DFT results

| formula | system | functional | remark | O K-edge absorption onset shift relative to the same atom without the defect [eV] | O K-edge NEXAFS centroid shift referenced to the same atom without the defect [eV] |
|---|---|---|---|---|---|
| amorphous InGaZnO4 (cooled at 3 K/ps) | O atom (neighbours Ga at 1.81 Å (which has 4 O), Zn at 2.01 Å (4 O), In at 2.13 Å (5 O); 2.88 Å from the defect) at an O vacancy (charge 0; the missing O was bonded to 1 In and 2 Ga; nearest metals Ga at 1.5 Å, Ga at 1.7 Å, In at 2.4 Å, In at 3.2 Å and Ga at 3.6 Å) | LAK with a full core hole on r²SCAN geometries | such values missed their lab check; a learned potential made the glass | -0.21 | 0.01 |